Simulation summary

Within r²SCAN, Rb₂CuZn₃F₁₂ in P2₁/m is found to have an electrons per atom (filled shells, F 2p) of 5.7 and a band centre from the Fermi level (filled shells, F 2p) of -2.55 eV.
La₂HfSe₅ in Pnma was studied in r²SCAN, where its bulk over shear modulus equals 2.02, its longitudinal sound speed equals 4.03 km/s, its transverse sound speed equals 2.20 km/s, its mean sound speed equals 2.45 km/s, its Debye temperature equals 250 K and its minimum lattice thermal conductivity equals 0.55 W/(m K).
Within r²SCAN, HgSnTeO₆ in P3̄1c is found to have a field gradient Vzz (Sn) of 8.20 ×10²¹ V/m², a field gradient's asymmetry (Sn) of 0.00, a field gradient Vzz (Te) of 4.39 ×10²¹ V/m², a field gradient's asymmetry (Te) of 0.00, a field gradient Vzz (O) of -11.0 ×10²¹ V/m² and a field gradient's asymmetry (O) of 0.82.
AcTcO₄Br in C2/m was studied in r²SCAN, where its electron density of states mass equals 4.9 m_e, its effective density of conduction states at 300 K equals 2.8e+20 per cm³, its distance to the next conduction band of its spin equals 0.19 eV, its hole density of states mass equals 20 m_e, its effective density of valence states at 300 K equals 2.2e+21 per cm³ and its distance to the next valence band of its spin equals 0.00 eV.
Within r²SCAN, strontium peroxide in Pnma (remark: elastically unstable) is found to have an elastic constant (C11) of 107 GPa, an elastic constant (C12) of 48.2 GPa, an elastic constant (C13) of 52.6 GPa, an elastic constant (C22) of 216 GPa, an elastic constant (C23) of 26.6 GPa and an elastic constant (C33) of 96.6 GPa.
K2CaMgBi2 in P-4m2 was studied in HSE, where its theoretical band gap equals 1.20 eV.
Ni₆AlB₃ in Cmc2₁ was studied in r²SCAN, where its unscreened plasma energy of free electrons equals 2.70 eV, its lowest plasmon equals 20.84 eV, its plasmonic quality −ε1/ε2 at 633 nm equals 0.05, its sunlight absorbed by an opaque piece equals 45 %, its daylight through a 10 nm film equals 29 % and its width of hyperbolic range equals 0.00 eV.
Rh₂AuIn₄ in R3̄m was studied in r²SCAN, where its plasma frequency equals 5.01 eV, its rms Fermi velocity equals 7.09 ×10⁵ m/s, its resistivity times mean free path equals 14.6 ×10⁻¹⁶ Ω m², its lowest plasma frequency equals 4.14 eV, its highest plasma frequency equals 5.39 eV and its resistivity times mean free path along best axis equals 13.0 ×10⁻¹⁶ Ω m².
Mg₂MnSnO₆ in R3 was studied in r2SCAN+U, where its hole mass (in the ab plane) equals 11 m_e and its hole mass (along c) equals 5.7 m_e.
C₂₄H₁₆Cu₂FeI₄N₈ in P1̄ was studied in r2SCAN+rVV10, where its mean electron mass equals 2.80 m_e.
Within r²SCAN, Ca₂MgIn in Cmcm is found to have an absorption of a small sphere in water (400 to 700 nm) of 35 μm²/μm³ and an absorption of a small sphere in water (700 to 1350 nm) of 4.7 μm²/μm³.
SrSiH₆ in R3̄m was studied in r²SCAN, where its theoretical band gap equals 2.43 eV.